## In5P4As (R3m), (11-20) surface, 8.5 Å film
r2SCAN meta-GGA results
E_surf: 0.66 J m-2

## wurtzite MgTe(11-20) slab, 9.2 Å thick film
DFT (PBE) results
E_surf: 0.28 J m-2

## SrPd2BiP (strontium palladium bismuth phosphide) (I4mm, no. 107), (110) surface, 4.4 Å thick film
r2SCAN+rVV10 results
remark: doubtful: it includes the strain energy of another functional's geometry
E_surf: 0.77 J m-2

## wurtzite MgS(10-10) slab (P6_3mc, no. 186), 10.5 Å thick film
WC results
remark: doubtful: it includes the strain energy of another functional's geometry
E_surf: 0.65 J m-2

## YTh3 (Pm-3m), (111) surface, 5.7 Å film
r2SCAN meta-GGA results
E_surf: 1.01 J m-2

## AgBi2S3Br(010) slab (P2_1/m, no. 11), 4.0 Å thick film
DFT (PBEsol) results
E_surf: 0.25 J m-2

## YSc2N3 (yttrium scandium nitride) (Immm, no. 71), (010) surface, 9.3 Å thick film
SevenNet-0 (machine-learned potential) results
E_surf: 1.11 J m-2

## intermetallic NiCu5(100) slab (C2/m, no. 12), 4.1 Å thick film
r2SCAN meta-GGA results
E_surf: 1.64 J m-2

## GaAl4As3Sb2 (R3m), (11-20) surface, 8.3 Å film
DFT (PBEsol) results
E_surf: 0.63 J m-2

## ordered Mg0.6Zn0.4O(100) slab (C2/m, no. 12), 4.3 Å thick film
DFT-LDA results
remark: doubtful: it includes the strain energy of another functional's geometry
E_surf: 3.16 J m-2

## B20 RhSi(001) slab (P2_13, no. 198), 4.7 Å thick film
DFT (PBE) results
E_surf: 1.35 J m-2

## scheelite-type ThGeO4(001) slab, 5.7 Å thick film
r2SCAN+D3(BJ)-ATM results
E_surf: 1.20 J m-2

## AlB2-type ZrB2(11-20) slab, 9.4 Å thick film
SevenNet-l3i5 (machine-learned potential) results
E_surf: 2.42 J m-2

## wurtzite AlSb(11-20) slab (P6_3mc, no. 186), 13.0 Å thick film
rSCAN results
E_surf: 0.58 J m-2

## Ga3PAs2(100) slab (Imm2, no. 44), 5.9 Å thick film
DFT (PBE) results
remark: doubtful: it includes the strain energy of another functional's geometry
E_surf: 0.68 J m-2

## intermetallic PtAu(11-20) slab (P-6m2, no. 187), 9.7 Å thick film
MACE-MPA-0 (machine-learned potential) results
E_surf: 1.32 J m-2

## Al2Si2O7(001) slab (C2/c, no. 15), 4.4 Å thick film
DFT (PBEsol) results
E_surf: 1.53 J m-2

## CuAl5 (P2/m), (001) surface, 20.0 Å film
PW91 results
remark: doubtful: it includes the strain energy of another functional's geometry
E_surf: 0.79 J m-2

## intermetallic PdIn2(010) slab (I4/mmm, no. 139), 3.7 Å thick film
DFT (PBEsol) results
E_surf: 0.80 J m-2

## TiTaSi4 (Amm2), (010) surface, 5.3 Å film
PW91 results
remark: doubtful: it includes the strain energy of another functional's geometry
E_surf: 1.84 J m-2

## antifluorite K2Te(111) slab, 9.5 Å thick film
PET-OMAD-S+D3(BJ) (machine-learned potential) results
E_surf: 0.28 J m-2

## alpha-CsCl(110) slab (Pm-3m, no. 221), 11.2 Å thick film
PET-OMAD-S (machine-learned potential) results
E_surf: 0.16 J m-2

## wurtzite AlAs (P63mc), (10-10) surface, 10.4 Å film
rev-vdW-DF2 results
remark: doubtful: it includes the strain energy of another functional's geometry
E_surf: 0.79 J m-2

## ordered Ga0.5Al0.5Sb(010) slab (Cm, no. 8), 8.4 Å thick film
MACE-MPA-0 (machine-learned potential) results
E_surf: 0.30 J m-2